Computed values

According to HSE06, Ge1 In2 Te1 [I-42d, #122] has a Nv*K* for holes (HSE06) of 0.7, a hole mass mh along the lowest-mass direction with the HSE06 hybrid functional of 0.37 m₀, a largest eigenvalue of the HSE06 hole effective mass tensor of 0.43 m₀, a minimum vertical separation between the two highest valence bands near the VBM (HSE06) of 0.07 eV, an assured HSE06 complexity factor for holes of 0.7 and an assured valence-band density of states effective mass at the HSE06 level of 0.29 m₀. At the HSE06 level, arsenopyrite-type FeSbS shows a Nv*K* for holes (HSE06) of 2.4, a hole mass mh along the lowest-mass direction with the HSE06 hybrid functional of 0.41 m₀, a largest eigenvalue of the HSE06 hole effective mass tensor of 1.34 m₀, a minimum vertical separation between the two highest valence bands near the VBM (HSE06) of 0.01 eV, an assured HSE06 complexity factor for holes of 1.9 and an assured valence-band density of states effective mass at the HSE06 level of 1.10 m₀. At the HSE06 level, Ba1 Cu1 Er1 S3 [Cmcm, #63] (remark: without spin-orbit coupling) shows a Nv*K* for holes (HSE06) of 1.0, a hole mass mh along the lowest-mass direction with the HSE06 hybrid functional of 0.51 m₀, a largest eigenvalue of the HSE06 hole effective mass tensor of 1.50 m₀, a minimum vertical separation between the two highest valence bands near the VBM (HSE06) of 0.06 eV, an assured HSE06 complexity factor for holes of 1.0 and an assured valence-band density of states effective mass at the HSE06 level of 0.87 m₀. At the HSE06 level, Mg1 N2 Ti1 [R-3m, #166] shows a Nv*K* for holes (HSE06) of 1.8, a hole mass mh along the lowest-mass direction with the HSE06 hybrid functional of 0.38 m₀, a largest eigenvalue of the HSE06 hole effective mass tensor of 2.06 m₀, a minimum vertical separation between the two highest valence bands near the VBM (HSE06) of 0.02 eV, an assured HSE06 complexity factor for holes of 1.8 and an assured valence-band density of states effective mass at the HSE06 level of 0.77 m₀. At the HSE06 level, B1 Cu2 In1 Te4 [I-4, #82] shows a Nv*K* for holes (HSE06) of 0.9, a hole mass mh along the lowest-mass direction with the HSE06 hybrid functional of 0.41 m₀, a largest eigenvalue of the HSE06 hole effective mass tensor of 0.42 m₀, a minimum vertical separation between the two highest valence bands near the VBM (HSE06) of 0.06 eV, an assured HSE06 complexity factor for holes of 0.9 and an assured valence-band density of states effective mass at the HSE06 level of 0.38 m₀. According to HSE06, LuAgSe2 [P212121] has a Nv*K* for holes (HSE06) of 1.0, a hole mass mh along the lowest-mass direction with the HSE06 hybrid functional of 0.42 m₀, a largest eigenvalue of the HSE06 hole effective mass tensor of 0.87 m₀, a minimum vertical separation between the two highest valence bands near the VBM (HSE06) of 0.14 eV, an assured HSE06 complexity factor for holes of 1.0 and an assured valence-band density of states effective mass at the HSE06 level of 0.58 m₀. At the HSE06 level, Cd8Te7Se [F-43m] shows a Nv*K* for holes (HSE06) of 1.9, a hole mass mh along the lowest-mass direction with the HSE06 hybrid functional of 0.53 m₀, a largest eigenvalue of the HSE06 hole effective mass tensor of 0.53 m₀, a minimum vertical separation between the two highest valence bands near the VBM (HSE06) of 0.00 eV, an assured HSE06 complexity factor for holes of 1.9 and an assured valence-band density of states effective mass at the HSE06 level of 0.81 m₀. At the HSE06 level, Au2 Cd1 Se2 Sn1 Te2 [C2, #5] shows a Nv*K* for holes (HSE06) of 1.3, a hole mass mh along the lowest-mass direction with the HSE06 hybrid functional of 0.39 m₀, a largest eigenvalue of the HSE06 hole effective mass tensor of 1.71 m₀, a minimum vertical separation between the two highest valence bands near the VBM (HSE06) of 0.18 eV, an assured HSE06 complexity factor for holes of 1.3 and an assured valence-band density of states effective mass at the HSE06 level of 0.81 m₀. According to HSE06, Cd3 P3 Pr1 [P63/mmc, #194] (remark: without spin-orbit coupling) has a Nv*K* for holes (HSE06) of 2.2, a hole mass mh along the lowest-mass direction with the HSE06 hybrid functional of 0.34 m₀, a largest eigenvalue of the HSE06 hole effective mass tensor of 0.87 m₀, a minimum vertical separation between the two highest valence bands near the VBM (HSE06) of 0.00 eV, an assured HSE06 complexity factor for holes of 2.2 and an assured valence-band density of states effective mass at the HSE06 level of 0.72 m₀. At the HSE06 level, zinc-blende BeSe [F-43m] shows a Nv*K* for holes (HSE06) of 2.1, a hole mass mh along the lowest-mass direction with the HSE06 hybrid functional of 0.54 m₀, a largest eigenvalue of the HSE06 hole effective mass tensor of 0.54 m₀, a minimum vertical separation between the two highest valence bands near the VBM (HSE06) of 0.00 eV, an assured HSE06 complexity factor for holes of 2.1 and an assured valence-band density of states effective mass at the HSE06 level of 0.90 m₀. According to HSE06, ZnInAsSe [R3m] has a Nv*K* for holes (HSE06) of 1.4, a hole mass mh along the lowest-mass direction with the HSE06 hybrid functional of 0.19 m₀, a largest eigenvalue of the HSE06 hole effective mass tensor of 2.07 m₀, a minimum vertical separation between the two highest valence bands near the VBM (HSE06) of 0.19 eV, an assured HSE06 complexity factor for holes of 1.4 and an assured valence-band density of states effective mass at the HSE06 level of 0.35 m₀. At the HSE06 level, ordered ZnSn0.5Ge0.5As2 [I-4, #82] shows a Nv*K* for holes (HSE06) of 1.6, a hole mass mh along the lowest-mass direction with the HSE06 hybrid functional of 0.38 m₀, a largest eigenvalue of the HSE06 hole effective mass tensor of 0.39 m₀, a minimum vertical separation between the two highest valence bands near the VBM (HSE06) of 0.01 eV, an assured HSE06 complexity factor for holes of 1.6 and an assured valence-band density of states effective mass at the HSE06 level of 0.53 m₀. At the HSE06 level, Al1 Si1 Te1 [R-3m, #166] shows a Nv*K* for holes (HSE06) of 2.1, a hole mass mh along the lowest-mass direction with the HSE06 hybrid functional of 0.23 m₀, a largest eigenvalue of the HSE06 hole effective mass tensor of 1.68 m₀, a minimum vertical separation between the two highest valence bands near the VBM (HSE06) of 0.55 eV, an assured HSE06 complexity factor for holes of 2.1 and an assured valence-band density of states effective mass at the HSE06 level of 0.91 m₀. At the HSE06 level, SrSn3Se4 [Pm] shows a Nv*K* for holes (HSE06) of 1.7, a hole mass mh along the lowest-mass direction with the HSE06 hybrid functional of 0.18 m₀, a largest eigenvalue of the HSE06 hole effective mass tensor of 3.05 m₀, a minimum vertical separation between the two highest valence bands near the VBM (HSE06) of 0.25 eV, an assured HSE06 complexity factor for holes of 1.7 and an assured valence-band density of states effective mass at the HSE06 level of 0.41 m₀. According to HSE06, BaLaCuTe3 [Pnma] has a Nv*K* for holes (HSE06) of 1.0, a hole mass mh along the lowest-mass direction with the HSE06 hybrid functional of 0.50 m₀, a largest eigenvalue of the HSE06 hole effective mass tensor of 0.80 m₀, a minimum vertical separation between the two highest valence bands near the VBM (HSE06) of 0.02 eV, an assured HSE06 complexity factor for holes of 1.0 and an assured valence-band density of states effective mass at the HSE06 level of 0.63 m₀. At the HSE06 level, ordered CuIn0.75Al0.25Se2 [P1, #1] shows a Nv*K* for holes (HSE06) of 1.4, a hole mass mh along the lowest-mass direction with the HSE06 hybrid functional of 0.70 m₀, a largest eigenvalue of the HSE06 hole effective mass tensor of 0.84 m₀, a minimum vertical separation between the two highest valence bands near the VBM (HSE06) of 0.01 eV, an assured HSE06 complexity factor for holes of 1.4 and an assured valence-band density of states effective mass at the HSE06 level of 0.98 m₀. According to HSE06, Cu1 Dy1 Pb1 Se3 [Pnma, #62] (remark: without spin-orbit coupling) has a Nv*K* for holes (HSE06) of 3.1, a hole mass mh along the lowest-mass direction with the HSE06 hybrid functional of 0.64 m₀, a largest eigenvalue of the HSE06 hole effective mass tensor of 1.77 m₀, a minimum vertical separation between the two highest valence bands near the VBM (HSE06) of 0.00 eV, an assured HSE06 complexity factor for holes of 3.1 and an assured valence-band density of states effective mass at the HSE06 level of 2.20 m₀. According to HSE06, Be1 Ga2 S4 [I-42m, #121] has a Nv*K* for holes (HSE06) of 1.2, a hole mass mh along the lowest-mass direction with the HSE06 hybrid functional of 1.15 m₀, a largest eigenvalue of the HSE06 hole effective mass tensor of 1.15 m₀, a minimum vertical separation between the two highest valence bands near the VBM (HSE06) of 0.04 eV, an assured HSE06 complexity factor for holes of 1.2 and an assured valence-band density of states effective mass at the HSE06 level of 1.33 m₀. According to HSE06, As2 Ba1 [Pc, #7] has a Nv*K* for holes (HSE06) of 1.9, a hole mass mh along the lowest-mass direction with the HSE06 hybrid functional of 0.99 m₀, a largest eigenvalue of the HSE06 hole effective mass tensor of 3.39 m₀, a minimum vertical separation between the two highest valence bands near the VBM (HSE06) of 0.04 eV, an assured HSE06 complexity factor for holes of 1.8 and an assured valence-band density of states effective mass at the HSE06 level of 2.03 m₀. According to HSE06, Ag4CdGe2S7 [Cc] has a Nv*K* for holes (HSE06) of 1.9, a hole mass mh along the lowest-mass direction with the HSE06 hybrid functional of 1.29 m₀, a largest eigenvalue of the HSE06 hole effective mass tensor of 7.48 m₀, a minimum vertical separation between the two highest valence bands near the VBM (HSE06) of 0.02 eV, an assured HSE06 complexity factor for holes of 1.1 and an assured valence-band density of states effective mass at the HSE06 level of 2.64 m₀. According to HSE06, CuHgInTe3 [Cm] has a Nv*K* for holes (HSE06) of 0.9, a hole mass mh along the lowest-mass direction with the HSE06 hybrid functional of 0.24 m₀, a largest eigenvalue of the HSE06 hole effective mass tensor of 0.89 m₀, a minimum vertical separation between the two highest valence bands near the VBM (HSE06) of 0.02 eV, an assured HSE06 complexity factor for holes of 0.9 and an assured valence-band density of states effective mass at the HSE06 level of 0.36 m₀. At the HSE06 level, Cd2 Cl2 P1 [P21/c, #14] shows a Nv*K* for holes (HSE06) of 3.0, a hole mass mh along the lowest-mass direction with the HSE06 hybrid functional of 0.36 m₀, a largest eigenvalue of the HSE06 hole effective mass tensor of 27.92 m₀, a minimum vertical separation between the two highest valence bands near the VBM (HSE06) of 0.65 eV, an assured HSE06 complexity factor for holes of 2.6 and an assured valence-band density of states effective mass at the HSE06 level of 1.05 m₀. At the HSE06 level, Al2BiAs [P-4m2] shows a Nv*K* for holes (HSE06) of 1.0, a hole mass mh along the lowest-mass direction with the HSE06 hybrid functional of 0.11 m₀, a largest eigenvalue of the HSE06 hole effective mass tensor of 0.46 m₀, a minimum vertical separation between the two highest valence bands near the VBM (HSE06) of 0.30 eV, an assured HSE06 complexity factor for holes of 1.0 and an assured valence-band density of states effective mass at the HSE06 level of 0.15 m₀. According to HSE06, Cd1 Cu2 Ge1 S2 Te2 [C2, #5] has a Nv*K* for holes (HSE06) of 1.0, a hole mass mh along the lowest-mass direction with the HSE06 hybrid functional of 0.25 m₀, a largest eigenvalue of the HSE06 hole effective mass tensor of 1.42 m₀, a minimum vertical separation between the two highest valence bands near the VBM (HSE06) of 0.08 eV, an assured HSE06 complexity factor for holes of 1.0 and an assured valence-band density of states effective mass at the HSE06 level of 0.45 m₀. According to HSE06, P1 Sb1 Sn1 Zn1 [Cc, #9] has a Nv*K* for holes (HSE06) of 1.5, a hole mass mh along the lowest-mass direction with the HSE06 hybrid functional of 0.10 m₀, a largest eigenvalue of the HSE06 hole effective mass tensor of 1.10 m₀, a minimum vertical separation between the two highest valence bands near the VBM (HSE06) of 0.10 eV, an assured HSE06 complexity factor for holes of 1.5 and an assured valence-band density of states effective mass at the HSE06 level of 0.29 m₀. At the HSE06 level, AgAsO3 [R-3] shows a Nv*K* for holes (HSE06) of 9.7, a hole mass mh along the lowest-mass direction with the HSE06 hybrid functional of 1.02 m₀, a largest eigenvalue of the HSE06 hole effective mass tensor of 2.46 m₀, a minimum vertical separation between the two highest valence bands near the VBM (HSE06) of 0.00 eV, an assured HSE06 complexity factor for holes of 5.7 and an assured valence-band density of states effective mass at the HSE06 level of 5.23 m₀. At the HSE06 level, Ag2 Ge1 S3 Se1 Zn1 [Cm, #8] shows a Nv*K* for holes (HSE06) of 3.1, a hole mass mh along the lowest-mass direction with the HSE06 hybrid functional of 0.35 m₀, a largest eigenvalue of the HSE06 hole effective mass tensor of 11.4 m₀, a minimum vertical separation between the two highest valence bands near the VBM (HSE06) of 0.10 eV, an assured HSE06 complexity factor for holes of 2.5 and an assured valence-band density of states effective mass at the HSE06 level of 1.25 m₀. At the HSE06 level, Ba1 Cd1 P1 [C2/m, #12] shows a Nv*K* for holes (HSE06) of 2.0, a hole mass mh along the lowest-mass direction with the HSE06 hybrid functional of 0.92 m₀, a largest eigenvalue of the HSE06 hole effective mass tensor of 2.75 m₀, a minimum vertical separation between the two highest valence bands near the VBM (HSE06) of 0.77 eV, an assured HSE06 complexity factor for holes of 2.0 and an assured valence-band density of states effective mass at the HSE06 level of 2.23 m₀. At the HSE06 level, Cd1 Cu2 Ge1 Se1 Te3 [Cm, #8] shows a Nv*K* for holes (HSE06) of 1.1, a hole mass mh along the lowest-mass direction with the HSE06 hybrid functional of 0.24 m₀, a largest eigenvalue of the HSE06 hole effective mass tensor of 0.82 m₀, a minimum vertical separation between the two highest valence bands near the VBM (HSE06) of 0.07 eV, an assured HSE06 complexity factor for holes of 1.1 and an assured valence-band density of states effective mass at the HSE06 level of 0.44 m₀.